DFT results

We ran r2SCAN on Ag3InP2O8 in #12 and found that its density is 5.90 g/cm³, its energy above competing phases is 5 meV/atom and its cohesive energy is 4.56 eV/atom.